Calculated properties

formula & space group & system & functional & remark & result \\
\hline
tantalum gallium silicide Ta$_3$GaSi & Cmmm & - & r²SCAN & −2.25 eV on another face & DFT-r2SCAN OH adsorption energy -2.045 eV \\
thulium tantalum germanide TmTaGe & P4/nmm & - & r²SCAN & 4f moments left out & magnetic moment 0.21 μB per atom \\
HePd28Au20 & P4/mmm & no spin & r²SCAN & - & calculated VBM–CBM gap 0.00 eV \\
silver tantalum tungsten oxide AgTaWO$_6$ & R3 & - & G₀W₀@r2SCAN (with r2SCAN's spin-orbit coupling added) & - & calculated min. direct gap (G0W0, incl. SOC) 3.26 eV; calculated difference between the direct and fundamental band gaps (G0W0+SOC) 0.13 eV \\
S12A7 (Sr$_{12}$Al$_{14}$O$_{33}$) & I-4 & carbon interstitial (C$_{i}$) & r2SCAN, against HSE06's band edges & - & depth of the defect's deepest level from the nearer band edge 1.34 eV \\
intermetallic Er$_2$Rh$_3$Ga$_5$ & Ibam & (121) surface plane & r²SCAN & - & surface energy 1.56 J/m^2 \\
half-Heusler SnIrTi & - & (110) surface plane, slab: large & RPBE & - & CO adsorption energy (RPBE) -1.773 eV \\
iron cobalt germanide Fe$_6$CoGe & P4/mmm & (112) surface plane & RPBE & on (112), O next to Fe, H to Co and Fe & DFT-RPBE energy of side-by-side H$_2$O dissociation products -1.14 eV \\
HfOsSi & Ima2 & (231) surface & r²SCAN & - & surface energy 2.27 J/m^2 \\
rubidium sodium niobium oxide RbNa$_2$NbO$_4$ & P2$_1$/m & - & r²SCAN & - & magnetic moment 0.00 μB per atom \\
tetragonal TbCu2Ga2 & #129 & - & r²SCAN & - & modulus of rigidity 42 GPa; Young modulus 110 GPa \\
Rh$_3$Ge$_2$Si & P1 & - & r²SCAN & - & B$_0$ 80 GPa \\
cesium iron oxide Cs$_3$FeO$_3$ & P2$_1$/c & - & HSE & - & highest magnetic moment on any atom 3.70 Bohr magnetons; magnetization 0.00 T; min(E$_{non}$-FM) − E$_{FM}$ -40 meV per magnetic atom \\
zirconium titanium nitride Zr$_2$Ti$_2$N$_3$ & C2/m & - & r²SCAN & - & calculated VBM–CBM gap 0.00 eV \\
ZnMnF6 & R-3 & - & r2SCAN+U & - & E$_{form}$ -2.58 eV per atom \\
titanium oxide Ti$_4$O$_5$ & I4/m & - & GGA-PBEsol & - & modulus of rigidity 92 GPa; Young modulus 242 GPa \\
yttrium uranium nitride Y$_5$UN$_6$ & C2/m & - & GGA-PBEsol & - & magnetic moment 0.00 μB per atom \\
strontium bismuth selenide Sr$_2$Bi$_2$Se$_5$ & Pnma & - & r2SCAN+rVV10 & - & B$_0$ 39 GPa \\
copper gallium telluride Cu$_2$GaTe$_3$ & Cc & - & r2SCAN+rVV10 & - & modulus of rigidity 20 GPa; Young modulus 53 GPa \\
lanthanum niobium germanide LaNbGe$_3$ & P6$_3$/mmc & (10-10) surface plane & r2SCAN+rVV10 & - & surface energy 1.26 J/m^2 \\
Hg$_4$Mg$_4$Si$_8$P$_{15}$N & P1 & gap: own, wavelength: 589, thickness: 500 & r²SCAN & - & calculated absorption onset offset E$_{onset}$ − E$_g$ 0.35 eV; calculated Kane energy E$_P$ of the lowest direct interband transition 0.24 eV; n at 589 nm 3.41; birefringence Δn at 589 nm 0.125 \\
Al3AsTe3 & Cm & (010) surface & r2SCAN+rVV10 & - & surface energy 0.57 J/m^2 \\
Pb7Ti16SnO48 & C2/m & - & B3LYP & - & E$_{form}$ -2.52 eV per atom \\
pyroxene-type GaBiO$_3$ & - & (010) surface plane & band alignment in G0W0 (on r2SCAN's bands) & about 1.7 eV less on a face of like energy & E$_{CBM}$ − E$_{CBM}$(InP) for the most stable facet in G₀W₀ 2.14 eV \\